PET-OMAD-S (machine-learned potential) predicts that In2Ga2AlAs5 (I-4m2) has a formation energy from the elements of -0.28 eV per atom.